Computed values

With HISS, we obtain for the point defect S_O in indium gallium zinc oxide [P2/m] (ordered-cation cell, O site, neighbours 2 Ga + 2 Zn, d_avg = 2.03 Å, M = 1 μB (q = +1), M = 0 μB (q = 0), metastable at q = 0) (remark: one charge is never the lowest (negative U)) a ΔQ (+1/0) of 2.70 amu^½ Å and a ΔR_max between charge states +1 and 0 of 0.21 Å. Calculations on Ti3Pt5 [Ibam] (crystal structure from r2SCAN, cell edges a, c, b in order of increasing length) with DFT-r2SCAN yield a ⟨v_F⟩ of 2.83 ×10⁵ m/s. With DFT-HSE06, we obtain for the point defect W_i in cubic diamond (carbon) (remark: a lower state may be missing; not converged with the cell's size; spin-orbit coupling matters here, and is left out; less sure for a partly filled d or f shell; the host's gap may be too narrow; this method missed its lab check) a (1+/0) CTL above the VBM of 0.88 eV, a donor ionization energy (1+/0) of 4.42 eV, an acceptor ionization energy (0/1−) of 4.68 eV and a (0/1−) CTL below the CBM of 0.62 eV. With DFT-r2SCAN, we obtain for an In atom (bonded to 6 O; 2.89 Å from the defect) at interstitial H (charge -1; as H on metal; nearest metals Zn at 1.6 Å, In at 1.9 Å, Ga at 2.8 Å, In at 2.9 Å and In at 2.9 Å) in a-InGaZnO (In:Ga:Zn = 1:2:1) (remark: such values missed their lab check, which had only other elements; a learned potential made the glass; usually not the lowest form at this charge) a nuclear quadrupole interaction constant C_Q(¹¹⁵In) of 292 MHz and a quadrupolar asymmetry parameter η_Q of 0.71. Calculations on the initial uptake of HfCl4 after the inhibitor trimethoxy(phenyl)silane (100 Pa; a full layer wherever it stays) on clean Cu(111) vs. amorphous SiO2 with 4.1 OH/nm² (at 10 Pa precursor) with transition-state theory on optB88-vdW//r2SCAN+rVV10 (no better than guessing on published processes) (remark: r2SCAN+rVV10 missed its lab check on sticking probabilities; first steps on ideal surfaces, not a film's selectivity; one patch of a glass that a learned potential made; the limits are for a further step that takes 1 s or no time; the slab has a lower form; this approach missed its lab check on selectivity) yield a lower bound on the uptake rate on Cu(111) relative to that on SiO2 at 150 °C, as log10 of -8.1, a lower bound on the uptake rate on Cu(111) relative to that on SiO2 at 250 °C, as log10 of -9.6, a lower bound on the uptake rate on Cu(111) relative to that on SiO2 at 350 °C, as log10 of -10.5, an upper bound on log10 of the uptake-rate ratio, Cu(111) to SiO2, at 150 °C of 0.0, an upper bound on log10 of the uptake-rate ratio, Cu(111) to SiO2, at 250 °C of 0.0 and an upper bound on log10 of the uptake-rate ratio, Cu(111) to SiO2, at 350 °C of 0.1. Calculations on an ordered monolayer of the phosphonic acid C11H25O4P (R-PO(OH)2 → RPO3H* + H*, R = 11-hydroxyundecyl, H* on a surface anion) on unmodified WO3(001) in the monoclinic phase (coverage 3.69 molecules nm⁻², 2 per surface cell) with BEEF-vdW on rev-vdW-DF2 geometries (remark: not checked against measurements; protons moved, so the layer isn't quite the equation's product) yield an energy change per molecule on reaction of the gas with the uncoated surface (negative if energy is released) of -2.00 eV. Calculations on the second transition state in the aqueous cleavage of the Sn-O bond of Sn(OH)3-OIn(OH)2(H2O) (a cluster model of an oxide of In, Ga, Zn or Sn, such as IGZO or ITO) by H2O2 (keeping its O-O bond) (3 further explicit waters, etchant at 1 mol/L, a path on which the metal first binds the new group; at this point: H transfer) with ωB97M-V/SMD//B3LYP-D4 yield a Sn-O WBO (bond to leaving group) of 0.40, a central Sn atomic charge (IAO) of 1.94 e and a net atomic charge of the leaving O from IAO population analysis of -0.87 e. With RPBE, we obtain for NiAl (CsCl structure) Σ3 (112)[1-10] STGB containing P substituted for Ni (GB solute coverage = 1.24 atoms nm⁻²) (remark: not checked against measurements) an E_seg (best site, relative to the matching site in bulk NiAl, negative if bound) of -0.69 eV. Calculations on aqueous-phase rupture of the Zr–O linkage in Zr(OH)3-OZr(OH)3, a cluster mimicking ZrO2, by a pair of HF molecules (route starting with metal binding of the new group, in 1 M pre-associated etchant with 3 extra explicit solvent waters) with ωB97M-V/C-PCM//B3LYP-D4 (remark: this method missed its lab check; the metal has fewer neighbors than in many solids, so may react far more easily than its film; the metal may hold too few waters; ωB97M-V's barriers on metals are below measured ones; forms with a further bridge, which can be much lower, were left out) yield a maximum Gibbs energy rise from the reactants or any minimum to a later transition state at 25 °C of 68.2 kJ mol⁻¹ and a log10 of the pseudo-first-order Eyring rate constant per bond in s⁻¹ at 25 °C and 1 mol/L preassociated etchant of 0.8. Calculations on B-doped 4H-SiC (P6₃mc, 3.0×10²¹ cm⁻³, 6.25% of Si sites substituted) (dopants: neutral and periodic, site: hexagonal, neighbors: 4 C, lattice: undoped r2SCAN, site symmetry: 3m, SOC: off) with HSE06 on r2SCAN geometries (remark: not checked against measurements; another form is close in energy, and other methods may prefer it) yield an energy shift of the top of the valence band on doping, with the cores of the host atoms lined up of 0.449 eV, a fraction of spectral weight preserved at the valence band edge of 85 %, a B-projected weight of the valence-band edge of 3.8 %, a change in CBM energy due to doping, with the host atom cores as reference of 0.243 eV, a spectral weight retained by the conduction band edge of 99 % and a B contribution to the conduction band minimum of 0.6 %. With r2SCAN+rVV10, we obtain for Pca21-phase HfO2 doped with 6.25% Gd and 3.12% Ce (cation-site basis) and containing 1.56% compensating O vacancies (O-site basis) (zero external stress, one special quasi-random Hf29Gd2CeO63 cell, domain-wall-free switching with interchange of the spacer and polar layers) a mean anion displacement relative to the cations of 0.514 Å and an effective charge per anion over the polarization reversal path of -1.94 e. With DFT-HSE06, we obtain for the wurtzite polymorph of Zn0.67Mg0.33O with Se substituting for 8.33 of every 100 anions (fully relaxed, single Zn32Mg16O44Se4 SQS, single domain) (remark: the same calculation in r2SCAN+rVV10 missed its lab check) a d33 of 11.7 pm/V, a d31 of -5.3 pm/V, a d15 of -9.3 pm/V and an effective d33,f of a film clamped by its substrate, along c of 6.59 pm/V.